Calculated properties

Calculations on trigonal ordered In0.75Ga0.25As (#156) with r2SCAN (remark: doubtful) yield a stiffness matrix element C44 of 24.99 GPa, a Poisson's ratio (Voigt–Reuss–Hill average) of 0.284, an empirical Vickers hardness estimate of 4.305 GPa, a longitudinal sound velocity v_l (polycrystalline) of 4.159 km s⁻¹, a v_t (polycrystal) of 2.283 km s⁻¹ and a θ_D from the mean sound velocity of 252.3 K.